At the rev-vdW-DF2//r2SCAN+rVV10 level, the etch step (*O)3SiF + HF(g) + H2O(g) → (*O)2SiF2 + *OH + H2O(g) (HF breaking the Si-O back bond, with H2O as the proton's relay; once the site has reacted with 1 HF) on siloxane-terminated α-quartz SiO2(0001), bare (1.44 nm² cell) (remark: r2SCAN+rVV10 missed its lab check on barriers) shows an activation barrier (from the adsorbed state) of 0.60 eV, a transition-state energy (relative to the separated reactants) of -0.22 eV and a reverse barrier (from the adsorbed products) of 0.08 eV.